Computed values

Calculations on a (100)-oriented surface of W3Mo2 (space group C2/m, No. 12) (7.0 Å thick layer) with DFT-PBEsol yield an average nearest-neighbor distance ⟨d_NN⟩ of 2.618 Å, a film thickness measured between the outermost atomic centers of 5.946 Å and a separation of the closest pair of atoms of 2.581 Å.

Calculations on a (110)-oriented surface of MnCoPtNi (space group Pmm2, No. 25) (8.5 Å thick layer) with DFT-PBEsol yield an average nearest-neighbor distance ⟨d_NN⟩ of 2.463 Å, a film thickness measured between the outermost atomic centers of 6.678 Å and a separation of the closest pair of atoms of 2.424 Å.